Calculated properties

Ti8FeAu3 [P4/mmm] by r²SCAN -> net spin moment 0.0 μB/atom
In2CrCl4 [I4/mmm] by r2SCAN+U+rVV10 -> net spin moment 0.6 μB/atom